With r²SCAN, we obtain for strontium tantalum niobium oxide (Sr2TaNbO6) (P4/mcc, #124) a formation energy from the elements of -3.12 eV atom⁻¹.

With GGA-PBE, we obtain for Sm2Tl intermetallic (P63/mmc, #194) (remark: 4f moments left out) a net magnetic moment μ of 0.24 Bohr magnetons per atom.

With PBEsol, quasi-harmonic to first order, we obtain for KBe2(BO3)F2 (R32, #155) a direction-averaged linear CTE at 300 K from PBEsol of 22.7 ppm/°C, a mode-averaged Grüneisen parameter at 300 K calculated with the PBEsol functional of 0.84, a coefficient of linear thermal expansion parallel to the a axis at 300 K calculated with PBEsol of 0.2 ppm/°C, a CTE along b at 300 K (PBEsol) of 0.2 ppm/°C and an axial thermal expansivity in the c direction at 300 K from DFT-PBEsol of 67.7 ppm/°C.

With HSE06, we obtain for sodium lanthanum sulfide (NaLaS4) (C2, #5) a calculated band gap E_g of 2.47 eV.

Calculations on Cs5I4Br (I4/m, #87) with r2SCAN+rVV10 yield a volume per atom of 54.6 Å3/atom.

Calculations on barium nickel vanadium oxide (BaNi2V2O8) (R-3, #148) with GGA-PBE yield a calculated band gap E_g of 1.23 eV.

With GGA-PBE, we obtain for Cr2GeAs (P21, #4) a largest atom-resolved magnetic moment of 1.42 Bohr magnetons, a magnetic polarization J of 0.56 T, a magnitude of the spin polarisation of the Fermi-level density of states of 31 % and a min(E_non-FM) − E_FM of 8 meV per magnetic atom.

Calculations on LiReO3 (Pnma) with r²SCAN yield a ρ_calc of 7.98 g/cm³, a cohesive energy (E_coh) of 5.38 eV atom⁻¹ and a density of states at the Fermi level of 0.332 per eV per atom.

With r²SCAN, we obtain for K3N2O2(N3) (P-1, #2) a formation energy from the elements of -0.56 eV atom⁻¹.

With r²SCAN, we obtain for CsFeTiO4 (Ima2) a ρ_calc of 3.67 g/cm³, a decomposition energy ΔE_d (compound minus competing phases) of 5 meV/atom and a cohesive energy (E_coh) of 5.52 eV atom⁻¹.

Calculations on CuFeO(AsO4) (C2/c, #15) with r2SCAN+rVV10 yield a net magnetic moment μ of 0.00 Bohr magnetons per atom.

Calculations on DyAu4In intermetallic (F-43m, #216) with GGA-PBE yield a K_0 of 107 GPa.